compound  symmetry  theory  result  expt.
HfAs2S2  P-3m1, trigonal  r²SCAN+rVV10  mass per unit volume 5.52 g/cm³; decomposition energy (negative if stable) 2 meV atom⁻¹; cohesive energy 4.87 eV atom⁻¹  -
Cr4Ti5GeO18  P1, triclinic  r²SCAN+U  mass per unit volume 4.70 g/cm³; decomposition energy (negative if stable) 28 meV atom⁻¹  -
Sc3HfN4  P63/mmc  r²SCAN  mass per unit volume 6.72 g/cm³; decomposition energy (negative if stable) 69 meV atom⁻¹; cohesive energy 6.81 eV atom⁻¹; density of states at the Fermi level 0.15 per eV per atom  -
Zn2W3O8  R-3m, rhombohedral  r²SCAN+U  mass per unit volume 9.17 g/cm³; decomposition energy (negative if stable) 73 meV atom⁻¹  -
CdIn2Cl6  P312  r²SCAN+rVV10  mass per unit volume 3.52 g/cm³; decomposition energy (negative if stable) 20 meV atom⁻¹; cohesive energy 2.95 eV atom⁻¹  -
beta-HgS  F-43m, cubic  r²SCAN  mass per unit volume 7.42 g/cm³; decomposition energy (negative if stable) 31 meV atom⁻¹; cohesive energy 1.92 eV atom⁻¹; density of states at the Fermi level 0.00 per eV per atom  density 7.75 g/cm³ (black, cubic), cohesive energy 95 kcal/mol, or 2.06 eV per atom (four-coordinate structure)
GeSe  P63mc, hexagonal  r²SCAN+rVV10  mass per unit volume 4.99 g/cm³; decomposition energy (negative if stable) 70 meV atom⁻¹; cohesive energy 3.55 eV atom⁻¹; density of states at the Fermi level 0.07 per eV per atom  GeSe (Pnma): cohesive energy 642 kJ/mol (heats of formation); GeSe (orthorhombic, Pnma): density 5.52 g/cm³
Zn2SiS2  R3m, rhombohedral  r²SCAN  mass per unit volume 3.75 g/cm³; cohesive energy 3.44 eV atom⁻¹  -
Zr2CuSb3  P-4m2, tetragonal  r²SCAN  mass per unit volume 7.63 g/cm³; decomposition energy (negative if stable) 65 meV atom⁻¹; cohesive energy 4.35 eV atom⁻¹; density of states at the Fermi level 0.45 per eV per atom  -
Ba3WC3  P63  r²SCAN  mass per unit volume 5.56 g/cm³; decomposition energy (negative if stable) 505 meV atom⁻¹; cohesive energy 4.88 eV atom⁻¹  -
B20 CoSi  P213, cubic  r²SCAN  mass per unit volume 6.86 g/cm³; decomposition energy (negative if stable) -104 meV atom⁻¹; cohesive energy 5.18 eV atom⁻¹; density of states at the Fermi level 0.14 per eV per atom  density 6.65 g/cm³ (cubic)
SrIr2O7  Imma, orthorhombic  r²SCAN  mass per unit volume 6.86 g/cm³; decomposition energy (negative if stable) 76 meV atom⁻¹; cohesive energy 4.79 eV atom⁻¹; density of states at the Fermi level 0.26 per eV per atom  -
SnV3O8  P1, triclinic  r²SCAN+U  mass per unit volume 5.34 g/cm³; decomposition energy (negative if stable) 32 meV atom⁻¹  -
Sm3O3(PO4)  P21/c, monoclinic  r²SCAN  mass per unit volume 5.63 g/cm³; decomposition energy (negative if stable) 137 meV atom⁻¹  -
NdTeF  P4/nmm, tetragonal  HSE  mass per unit volume 7.22 g/cm³; decomposition energy (negative if stable) 51 meV atom⁻¹  -
L12 Mg3In  -  r²SCAN  mass per unit volume 3.51 g/cm³; decomposition energy (negative if stable) -7 meV atom⁻¹; cohesive energy 1.99 eV atom⁻¹; density of states at the Fermi level 0.37 per eV per atom  -
Ag2Ni3Mn3FePt(AsO4)2(PO4)4  C2, monoclinic  r²SCAN+U  mass per unit volume 5.22 g/cm³; decomposition energy (negative if stable) 36 meV atom⁻¹  -
PbO  Ibam  r²SCAN  mass per unit volume 8.95 g/cm³; decomposition energy (negative if stable) 14 meV atom⁻¹; cohesive energy 4.06 eV atom⁻¹  PbO (litharge (tetragonal), P4/nmm): density 9.3 g/cm³; PbO (phase not stated): cohesive energy 661.5 kJ/mol (298 K)
Al5Se8  R-3m, rhombohedral  r²SCAN+rVV10  mass per unit volume 4.68 g/cm³; decomposition energy (negative if stable) 162 meV atom⁻¹; cohesive energy 3.90 eV atom⁻¹; density of states at the Fermi level 0.44 per eV per atom  -
LuHfPbC  P63mc, hexagonal  GGA-PBEsol  mass per unit volume 12.68 g/cm³; decomposition energy (negative if stable) 46 meV atom⁻¹; density of states at the Fermi level 0.24 per eV per atom  -
Pr2Fe2O3Te2  I4/mmm, tetragonal  r²SCAN  mass per unit volume 6.71 g/cm³; decomposition energy (negative if stable) 92 meV atom⁻¹  -
YBiAl2O6  Pmn21, orthorhombic  r²SCAN  mass per unit volume 7.07 g/cm³; cohesive energy 6.00 eV atom⁻¹  -
Fe2VGe  Fm-3m  r²SCAN  mass per unit volume 8.22 g/cm³; decomposition energy (negative if stable) 62 meV atom⁻¹; cohesive energy 4.61 eV atom⁻¹; density of states at the Fermi level 0.34 per eV per atom  -
Fe5O8  P4332, cubic  r²SCAN+U  mass per unit volume 4.67 g/cm³; decomposition energy (negative if stable) 75 meV atom⁻¹; density of states at the Fermi level 0.31 per eV per atom  -